First-principles data

r2SCAN+D3(BJ)-ATM predicts that the neutral copper vacancy (4-fold site) in MgCu₂O₄ in Imma (pure-element reservoirs, 28-atom supercell) (remark: doubtful: it includes the strain energy of another functional's geometry) has a formation enthalpy of 4.25 eV.